Simulation summary

- Cl-covered monoclinic HfO2(-111) with 2.3 terminal (on-top) and 6.9 bridging Cl per nm², recoil ejection of Cl from the surface, Cl recoil at polar 50° from the outward normal, random open azimuth, Cl outermost with 1 Cl-Hf bond to the surface, 1.31 nm² slab cell, 0 K: PBEsol on r2SCAN geometries (remark: not checked against measurements) frozen-geometry removal energy E_rem of neutral Cl 5.28 eV